Computed values

crystal, space group, case, functional, remark, result
AuAgCl6, P312, +3.38% shear strain between [0001] and [1-100], PBE0, -, calculated direct band gap 1.574 eV
Y₃PdAg₂, P3̄m1, -, PET-OMAD-S (machine-learned potential), -, Voigt–Reuss–Hill shear modulus 29.73 GPa; Young's modulus (Voigt–Reuss–Hill average) 79.16 GPa; stiffness matrix element C11 120.6 GPa; stiffness matrix element C12 61.66 GPa; stiffness matrix element C13 53.17 GPa; stiffness matrix element C33 127.2 GPa
AgTaCl₆, R3̄, +0.75% equibiaxial strain in (0001), HSE06, -, lowest Γ-point phonon frequency excluding acoustic modes (imaginary reported as negative) 29.11 cm^-1
TaNbW2, P2/m, -, HSE06, -, cell volume per atom 17 Å^3/atom
Au₂PdZn, P4/mmm, -, PBEsol, -, "stiffness matrix element C33 182.2 GPa; stiffness matrix element C44 73.08 GPa; Poisson's ratio νH in the Hill approximation 0.403; aggregate compressional wave velocity VP 3.756 km s⁻¹; speed of sound (shear waves, polycrystal) 1.515 km s⁻¹; elastic-constant Debye temperature TD 205.2 K"
Mg₅ZnS₃Se₃, R3, -, r2SCAN, -, average electron effective mass 0.25 mₑ
Ga₅AlN₆, P3m1, -, HSE06, doubtful: it includes the strain energy of another functional's geometry, formation energy -0.7 eV/atom
HgGa₄P₄Te, R3m, -, r2SCAN, -, cell volume per atom 23 Å^3/atom
K₃Ta₂SbO₉, P3̄m1, -, r2SCAN+D3(BJ)-ATM, doubtful, hole eff. mass (directional harmonic avg.) 1.375 mₑ
Mo₂RuNi, Cmmm, -, PBEsol, -, cell volume per atom 14 Å^3/atom
NbPd₅Zn, P4/mmm, -, r2SCAN, -, cell volume per atom 16 Å^3/atom
NbVN₂, Pmm2, 2/2 SL, HSEsol, -, DOS within ~0.4 eV of EF 0.108 states/eV per atom
Pb₃Si₂, R3̄m, constrained to the Sn₃Si₂ lattice, optB88-vdW, -, DOS within ~0.2 eV of EF 0.139 states/eV per atom
Ni₃Si, P6₃/mmc, -, BEEF-vdW, -, DOS within ~0.2 eV of EF 0.609 states/eV per atom
ordered NaBa₀.₅Sr₀.₅Sb, P4̄m2, constrained to the Na₂BaSrAs₂ lattice, HSE06, -, calculated direct band gap 1.921 eV
GeSeH₂, Cm, constrained to the GeSH₂ lattice, r2SCAN+rVV10, -, ⟨dNN⟩ 1.612 Å; mean Se-site bond distance (CN = 3) 2.478 Å